{"compound": "2H-aluminium nitride", "system": "Mo-for-Al substitution (Mo_Al), charge +2, spin 1/2, about Cs symmetry, nucleus: Al with 4 N at 1.86 to 1.96 Å, 3.08 Å from the atom with the most spin, mean of 2 alike", "method": "HSE06 hybrid DFT", "remark": "the isotropic part lacks core polarization", "smallest-magnitude principal component of A(²⁷Al) [MHz]": 20.9, "aluminum-27 A-tensor principal value ranked second by magnitude [MHz]": 21.4, "aluminum-27 A-tensor principal value with the largest magnitude [MHz]": 26.5}
{"compound": "theta-aluminum(III) oxide", "system": "N-for-O substitution complexed with a N-for-O substitution (N_O–N_O), charge +1, spin 1/2, on the O site with 3 Al at a mean 1.79 Å and the O site with 3 Al at a mean 1.79 Å, about C2h symmetry, nucleus: Al with 3 O at 1.73 to 1.76 Å and 1 N at 1.99 Å, 1.99 Å from the atom with the most spin, mean of 4 alike", "method": "HSE06 hybrid DFT", "remark": "this charge is never the stable one; the isotropic part lacks core polarization", "smallest-magnitude principal component of A(²⁷Al) [MHz]": 39.0, "aluminum-27 A-tensor principal value ranked second by magnitude [MHz]": 39.6, "aluminum-27 A-tensor principal value with the largest magnitude [MHz]": 61.7}